Calculated properties

one cesium atom on free-standing monolayer 1H-MoSe2 with one molybdenum vacancy
functional: rev-vdW-DF2 on r²SCAN+rVV10 geometries
remark: not checked against measurements; assumes that the spin changes freely
ΔE‡ for passage through the sheet, relative to the landing site: 4.45 eV

tantalum aluminum carbide Ta2AlC [P63/mmc], iron substituting for carbon
functional: RPBE on r²SCAN geometries
remark: not checked against measurements
Fe impurity formation energy, referenced to bulk Fe and diamond: 5.26 eV

amorphous Si3N4 at surface coverages of 4.3 nm⁻² for NH2 and 4.3 nm⁻² for NH, band of the symmetric N-H stretch of hydrogen-bonded NH2 bonded to Si (one mode per cell) at the reacting site after the step N-H* + HfCl4 → N-HfCl3* + HCl, 1.2 nm² per periodic cell
functional: PBEsol
remark: such values missed their lab check in r2SCAN+rVV10; one small patch, and a learned potential made the glass; the product may have lower forms
harmonic frequency: 3338 cm^-1

aqueous oxidation of the Ge-H bond of GeH(SiH3)2-H (a SiGe cluster model) by H2O2 with NH3, one-step oxidation by 1 molar preassociated etchant with 3 added explicit waters
functional: ωB97M-V/SMD//B3LYP-D4
remark: this method missed its lab check; the change with temperature is unreliable; B3LYP-D4 and ωB97M-V disagree, so the saddle may be misplaced; probably too high, as this functional overestimates saddles with a long O-O bond; ωB97M-V's barriers for Ge and SiGe are far above those from measured etch rates
maximum Gibbs energy rise from the reactants or any minimum to a later transition state at 80 °C: 163.3 kJ mol⁻¹
log10 of the pseudo-first-order Eyring rate constant per bond in s⁻¹ at 80 °C and 1 mol/L preassociated etchant: -11.3

interstitial oxygen near the Si(001)/SiO2 interface (model 3), depth 0.1 Å in Si (interface 1), bonded to 2 Si in charge state 0 and to 2 Si in charge state -2
functional: HSE06
remark: one site in one model; a metastable level; its rebonding leaves an atom further out short of a bond; this method missed its lab check
ΔQ (-1/-2): 2.7 amu^½ Å

α-cristobalite SiO2(101) with 4.9 single Si-OH groups per nm², etch step (*O)3SiF + HF(g) + NH3(g) → (*O)2SiF2 + *OH + NH3(g) (HF breaking the Si-O back bond, with NH3 as the proton's relay), 1.63 nm² slab cell
functional: r²SCAN+rVV10
remark: this method missed its lab check on barriers
activation energy E_a, referenced to the adsorbed state: 1.12 eV
relative energy of the transition state, with the separated reactants as zero: -0.55 eV
backward barrier from an intermediate: 0.41 eV

the reaction MoH* + H* → Mo* + H2* on Mo/Si-terminated tetragonal MoSi2(110)
functional: harmonic transition-state theory on rev-vdW-DF2
remark: this method missed its lab check on barriers
log10(k_f/s⁻¹) at 200 °C, per site at unit coverages: 9.0
log10(k_f/s⁻¹) at 300 °C, per site at unit coverages: 9.7
log10(k_f/s⁻¹) at 400 °C, per site at unit coverages: 10.2
log10 of the reverse rate constant in s⁻¹ at 300 °C, per site at unit coverages: 11.7

Sn-O bond-breaking step in wet etching of a tin-oxo resist by aqueous HCl (cluster model Sn(CH3)2(OH)-OSn(OH)2CH3), extra explicit H2O: 3, etchant: 1 mol/L, preassociated, pathway: metal binds incoming ligand first
functional: r²SCAN-D4/SMD//B3LYP-D4
remark: this method missed its lab check; the change with temperature is unreliable; the vibrations don't confirm a saddle; a lower path may exist; the metal has fewer neighbors than in many solids, so may react far more easily than its film; the metal may hold too few waters; ωB97M-V's barriers on metals are below measured ones; forms with a further bridge, which can be much lower, were left out
log10 of the pseudo-first-order Eyring rate constant per bond in s⁻¹ at 80 °C and 1 mol/L preassociated etchant: 9.3

zirconium silicate [I41/amd], nitrogen substituting for oxygen complexed with phosphorus substituting for silicon, defect charge of -2
functional: r²SCAN
remark: such values missed their lab check
O 1s E_B(defective) − E_B(pristine) in the initial-state picture for an atom 3.5 Å from the defect centre: -0.84 eV
O 1s E_B(defective) − E_B(pristine) in the initial-state picture for an atom 3.8 Å from the defect centre: -0.54 eV
O 1s E_B(defective) − E_B(pristine) in the initial-state picture for an atom 4.4 Å from the defect centre: -0.90 eV
O 1s E_B(defective) − E_B(pristine) in the initial-state picture for an atom 4.6 Å from the defect centre: -0.96 eV

Si0.5Ge0.5(100), with OH on each dimer's Si and H on its Ge, on alternate sides of the row, Hf atom (bonded to 4 N, and to O of the surface) of intact adsorbed Hf(NMe2)4, coverage 0.82 per nm²
functional: r²SCAN on r²SCAN+rVV10 geometries
remark: one random arrangement of the alloy; at best metastable, as a reacted form is lower
ground-state Bader charge of Hf: 2.38 e

polar orthorhombic Hf0.5Zr0.5O2 (space group 29) with a cation-site Ti fraction of 12.5%, on a (111) polar-phase template at +2% epitaxial strain, in its own energetically favored orientation, one Hf14Zr14Ti4O64 quasirandom configuration
functional: PBEsol
remark: not checked against measurements
energy relative to the polar o-phase (Pca2_1) film: 0.0 meV per formula unit

elementary step Ir(CH2CHCH2)(CO)3* + O* → Ir(CO)3* + CH2CH(CH2)O* on Ir(100)
functional: RPBE//rev-vdW-DF2
remark: this method puts whole depositions too far uphill
reaction energy at infinite separation of the adsorbed species: -0.29 eV

the aqueous cleavage of the Si-N bond of SiCl(OH)2-NHSiH3 (a cluster model of nitride with leftover Cl) by HF with HCl, 3 further explicit waters, etchant at 1 mol/L, its parts already together, associative path
functional: PBE0-D3(BJ)/SMD//B3LYP-D4
remark: this method missed its lab check; the change with temperature is unreliable; ωB97M-V's Si-N barriers are far below those from measured etch rates
log10 of the pseudo-first-order Eyring rate constant per bond in s⁻¹ at 80 °C and 1 mol/L preassociated etchant: 4.8

AlF2I on Al-terminated ZrAl3(110) with the ZrAl₃-type (D0₂₃) structure
functional: detailed balance with unit sticking on optB88-vdW//rev-vdW-DF2
remark: the same calculation in rev-vdW-DF2 missed its lab check on binding energies
lg(k_des/s⁻¹) at T = 200 °C: -7.6
lg(k_des/s⁻¹) at T = 300 °C: -3.2
lg(k_des/s⁻¹) at T = 400 °C: -0.2

interstitial O near the interface of amorphous SiO2 on amorphous InGaZnO4 (model 2), 5.1 Å into the amorphous SiO2 from interface 1, bonded to 2 Si at charge 0
functional: r²SCAN
remark: one site in one model; shallow levels aren't counted; the defect moves or rebonds away from this site
stable defect charge from VBM to CBM of amorphous InGaZnO4: 0.00 e

short-circuited Ru(0001)/wurtzite AlN(0001)/Ru(0001) capacitor, 16 cation monolayers, hcp Ru strained to match the film in-plane, atomically abrupt single-domain model
functional: LDA on r²SCAN+rVV10 geometries
remark: the same calculation in HSE06 missed its lab check; sensitive to the k-mesh
n-type Schottky barrier with polarisation pointing away from the interface: 2.64 eV
Φ_n (P pointing toward the interface): 2.78 eV
hole barrier height for polarization directed away from the interface: 1.69 eV
Φ_p (P pointing toward the interface): 1.55 eV

Mg+Ge co-substituted GaN in the zinc blende structure (cation site fractions: Mg 25%, Ge 25%), cell and ions relaxed to zero stress, single Ga24Mg12Ge12N48 SQS cell
functional: r²SCAN+rVV10
mean net Bader charge of Ga: 1.64 e
mean net Bader charge of Ge: 2.04 e
mean net Bader charge of Mg: 1.69 e
mean net Bader charge of N: -1.75 e

bare (-111) surface of monoclinic ZrO2, C atom (bonded to O and 2 C, and to O of the surface) of intact adsorbed acetone, coverage 0.75 × 10¹⁴ cm⁻²
functional: PBEsol ΔSCF on r²SCAN+rVV10 geometries
remark: not checked against measurements; a bond of the surface opens
core-level C 1s binding-energy shift (relative to C bonded to O and 2 C in gaseous acetone): -1.11 eV

C2H5(ad) on a Rh(111) slab preloaded with 1.9 C5H4Et groups per nm², slab cell with a surface area of 1.57 nm²
functional: r²SCAN+rVV10//rev-vdW-DF2
remark: the same calculation in rev-vdW-DF2 missed its lab check on clean surfaces; the slab's lower magnetic state isn't used; the clean surface's cell may differ in width
ΔΔE_ads vs. clean surface (positive = weaker binding): 0.18 eV

breaking of the In-O bond in a cluster model of In2O3, InCl2(H2O)-OIn(OH)2(H2O), on reaction with HF2⁻ in the aqueous phase, 3 extra explicit H2O, [etchant] = 1 M, incoming ligand coordinates to the metal first
functional: ωB97M-V/SMD//B3LYP-D4
remark: this method missed its lab check; the metal has fewer neighbors than in many solids, so may react far more easily than its film; the metal may hold too few waters; ωB97M-V's barriers on metals are below measured ones; forms with a further bridge, which can be much lower, were left out
maximum Gibbs energy rise from the reactants or any minimum to a later transition state at 25 °C: 43.2 kJ mol⁻¹
log10 of the per-bond transition state theory rate in s⁻¹ at 25 °C in 1 M etchant: 5.2

polar orthorhombic HfO2 (space group 29) with a cation-site Ti fraction of 6.25%, biaxially strained (0%) (001) film, single Hf30Ti2O64 SQS, coherent polarization reversal by exchange of the polar and nonpolar spacer layers
functional: PBEsol
remark: the same calculation in r2SCAN+rVV10 missed its lab check; real films switch at far lower fields
E_c (intrinsic, max. path slope, forward): 25.3 MV/cm
backward intrinsic coercive field (maximum-slope estimate from the switching path): 22.6 MV/cm

H-terminated 4H-SiC(0001) (one H per top Si) with 6.1 H per nm² replaced by Br, removal of one surface atom as SiBr(g), 0.98 nm² slab cell
functional: r²SCAN+rVV10
remark: not checked against measurements; an upper bound; on the hexagonally stacked one of this polytype's two terraces
ΔE_rem (minimum over sites found, any ligands supplied by the surface): 8.88 eV

wurtzite beryllium oxide, Vac_Be-mediated In_Be diffusion, path: the lowest for long-range travel within one plane, charge -1
functional: r²SCAN
remark: a rival form or path lies close; not checked against measurements
E_m(ΔV/V_0 = -1.5%, hydrostatic strain): 2.225 eV
E_m(ΔV/V_0 = +1.5%, hydrostatic strain): 2.101 eV
hopping barrier for (001) biaxial strain of -2%: 2.329 eV
hopping barrier for (001) biaxial strain of +2%: 1.918 eV
E_m under [100] uniaxial stress at -1% strain (most favourable orientation): 2.294 eV
E_m under [100] uniaxial stress at +1% strain (most favourable orientation): 2.145 eV

amorphous ternary oxide containing indium and zinc in a mole ratio of 2 to 1, O atom (bonded to 4 In; 4.00 Å from the defect) at an O vacancy holding one H (charge +1; as H on metal; the missing O was bonded to 3 In and 1 Zn; nearest metals In at 2.3 Å, In at 2.4 Å, In at 2.4 Å, Zn at 2.7 Å and In at 2.9 Å)
functional: r²SCAN
remark: not checked against measurements; a learned potential made the glass; the structure isn't a minimum in HSE06; includes a lasting rearrangement of the glass; without the cell's charged background, about 0.2 eV higher per unit of positive charge; with the core hole its sign may differ
initial-state O 1s core-level shift (CLS) from the mean O binding energy in the defect-free film: 0.15 eV
O 1s binding energy shift without final-state effects, relative to the same atom in the absence of the defect: 0.01 eV